Simulation summary

With HSE06, we obtain for the Mg–Ti complex (Mg(Hf)–Ti(Hf)) in monoclinic hafnium dioxide (charge -1, spin 1/2, about C1 symmetry, nucleus: O with 3 Hf at 2.03 to 2.16 Å, 2.9 Å from the atom with the most spin) (remark: this charge is never the stable one) a PAW-sphere p spin population of the atom of 0.023 electrons. With HSE06, we obtain for a Ga-on-Zr substitution in monoclinic zirconium oxide (charge +1, spin 1, about C1 symmetry, nucleus: O with 1 Ga at 2.13 Å and 2 Zr at 2.28 to 2.36 Å, with the most spin) (remark: a lower, rearranged state exists) a PAW-sphere p spin population of the atom of 0.708 electrons.